Computed values

Task: estimate the r²SCAN result for Mg4Ag15In intermetallic (space group No. 123).
Answer: ⟨q_Bader⟩(Mg) 1.57 e, ⟨q_Bader⟩(Ag) -0.45 e and ⟨q_Bader⟩(In) 0.43 e

Q: What does r2SCAN+U give for francium iron fluoride (FrFeF3) (space group No. 12)?
A: The ⟨q_Bader⟩(Fr) is 0.94 e, the ⟨q_Bader⟩(Fe) is 1.57 e and the ⟨q_Bader⟩(F) is -0.84 e.

Task: estimate the r²SCAN result for ErRh2B2C (space group No. 139).
Answer: ⟨q_Bader⟩(Er) 1.87 e, ⟨q_Bader⟩(Rh) -0.50 e, ⟨q_Bader⟩(B) 0.78 e and ⟨q_Bader⟩(C) -2.43 e

Task: estimate the r²SCAN result for CaLa2Sn2 (space group P4/mbm).
Answer: ⟨q_Bader⟩(Ca) 1.26 e, ⟨q_Bader⟩(La) 1.19 e and ⟨q_Bader⟩(Sn) -1.68 e

Q: What does r²SCAN give for Sc8As4Se3 (space group No. 12)?
A: The ⟨q_Bader⟩(Sc) is 1.52 e, the ⟨q_Bader⟩(As) is -1.87 e and the ⟨q_Bader⟩(Se) is -1.56 e.

Task: estimate the r2SCAN+U result for barium plutonium oxide (Ba3Pu2O7) (space group No. 12).
Answer: ⟨q_Bader⟩(Ba) 1.56 e, ⟨q_Bader⟩(Pu) 2.37 e and ⟨q_Bader⟩(O) -1.35 e

Task: estimate the r²SCAN result for Y2C (yttrium hypocarbide) (space group No. 194).
Answer: ⟨q_Bader⟩(Y) 1.25 e and ⟨q_Bader⟩(C) -2.40 e

Q: What does r2SCAN+rVV10 give for BaInGe2S6 (space group C2/c)?
A: The ⟨q_Bader⟩(Ba) is 1.53 e, the ⟨q_Bader⟩(In) is 1.44 e, the ⟨q_Bader⟩(Ge) is 1.26 e and the ⟨q_Bader⟩(S) is -0.91 e.